Within DFT (PBEsol), a neutral Si vacancy defect (site 2 of 3) in GeSi3C3Sn (P3m1) (32-atom cell) is found to have a maximum host-atom displacement of 0.395 Å.
The neutral B interstitial in Fe (I4/mmm) (32-atom cell) was studied in DFT (PBE), where its maximum host-atom displacement equals 0.183 Å.
Within DFT (PBEsol), a neutral native N interstitial in ZnSiN2 (R3m) (28-atom cell) is found to have a maximum host-atom displacement of 0.751 Å.
Within DFT (r2SCAN), a neutral native H interstitial in fluorite-type LaH2 (48-atom cell) is found to have a maximum host-atom displacement of 0.052 Å.
Within DFT (PBEsol), a neutral Si interstitial in LaPt2Si2 (I4/mmm) (25-atom cell) is found to have a maximum host-atom displacement of 0.476 Å.
The neutral H interstitial in B1 MgO (32-atom cell) was studied in DFT (r2SCAN), where its maximum host-atom displacement equals 0.108 Å.
Within DFT (PBEsol), a neutral native F interstitial in BaPbF6 (R-3m) (under +1.6% of biaxial strain in the (0001) plane, 24-atom cell) is found to have a maximum host-atom displacement of 0.635 Å.
A neutral Al vacancy defect in ordered Ga1.5Al0.5NP (Cm) (32-atom cell) was studied in DFT (r2SCAN), where its maximum host-atom displacement equals 0.550 Å.